DFT results

| formula | symmetry | theory | result |
|---|---|---|---|
| CsBC | P-6m2 | PET-OMAD-S (machine-learned potential) | elastic constant C44 64.32 GPa; Poisson's ratio (Hill average) 0.174; longitudinal speed of sound in a polycrystal 6.539 km/s; transverse speed of sound in a polycrystal 4.106 km/s; elastic Debye temperature 552.3 K |
| Y2Ir3Cu | R-3m | MACE-MPA-0 (machine-learned potential) | elastic constant C44 42.90 GPa; Poisson's ratio (Hill average) 0.353; longitudinal speed of sound in a polycrystal 4.324 km/s; transverse speed of sound in a polycrystal 2.061 km/s; elastic Debye temperature 264.1 K |
| Ir3Ga2Al | P4/mmm | MACE-MPA-0 (machine-learned potential) | elastic constant C44 91.67 GPa; Poisson's ratio (Hill average) 0.377; longitudinal speed of sound in a polycrystal 4.816 km/s; transverse speed of sound in a polycrystal 2.139 km/s; elastic Debye temperature 298.1 K |
| RaSrBr4 | R-3m | PET-MAD-S 1.6+D3(BJ) (machine-learned potential) | elastic constant C44 11.50 GPa; Poisson's ratio (Hill average) 0.378; longitudinal speed of sound in a polycrystal 2.837 km/s; transverse speed of sound in a polycrystal 1.258 km/s; elastic Debye temperature 127.1 K |
| Au2Cd3 | P-3m1 | PET-OMat-S (machine-learned potential) | elastic constant C44 14.61 GPa; Poisson's ratio (Hill average) 0.433; longitudinal speed of sound in a polycrystal 2.720 km/s; transverse speed of sound in a polycrystal 0.936 km/s; elastic Debye temperature 113.0 K |
| GeBiTe3 | P-31m | MACE-MPA-0+D3(BJ) (machine-learned potential) | elastic constant C44 17.27 GPa; Poisson's ratio (Hill average) 0.297 |
| SnSiSe3 | R-3 | DFT (LDA) | elastic constant C44 24.94 GPa; highest zone-centre vibration of the computed cell 366.2 cm⁻¹; Poisson's ratio (Hill average) 0.303; longitudinal speed of sound in a polycrystal 3.606 km/s; transverse speed of sound in a polycrystal 1.916 km/s; elastic Debye temperature 221.6 K |
| Hg6SSeTe4 | P3m1 | Stillinger-Weber (force field) | elastic constant C44 14.35 GPa; Poisson's ratio (Hill average) 0.348; longitudinal speed of sound in a polycrystal 2.902 km/s; transverse speed of sound in a polycrystal 1.401 km/s; elastic Debye temperature 149.1 K |
| LiSr2NTe | P4/mmm | DFT-PBEsol | elastic constant C44 38.38 GPa; Poisson's ratio (Hill average) 0.200; longitudinal speed of sound in a polycrystal 4.639 km/s; transverse speed of sound in a polycrystal 2.842 km/s; elastic Debye temperature 328.3 K |
| ordered Mg0.4Hg0.4Zn0.2S | I-4m2 | MACE-MPA-0 (machine-learned potential) | elastic constant C44 28.88 GPa; Poisson's ratio (Hill average) 0.341; longitudinal speed of sound in a polycrystal 4.168 km/s; transverse speed of sound in a polycrystal 2.046 km/s; elastic Debye temperature 237.0 K |
| In4Ga3Sb7 | R3m | DFT-PBEsol | elastic constant C44 20.95 GPa; Poisson's ratio (Hill average) 0.285; Vickers hardness (empirical estimate) 3.448 GPa; longitudinal speed of sound in a polycrystal 3.672 km/s; transverse speed of sound in a polycrystal 2.014 km/s; elastic Debye temperature 210.5 K |
| CsCl-type TlY | - | DFT-PBEsol | elastic constant C44 36.40 GPa; Poisson's ratio (Hill average) 0.355 |